HSE06 run on baddeleyite-type HfO₂, Al-La pair (Al_Hf–La_Hf) finished: binding energy (positive if they attract) (Fermi level at mid-gap) = 0.42 eV, binding energy (positive if they attract) (Fermi level at the conduction band's bottom) = 0.42 eV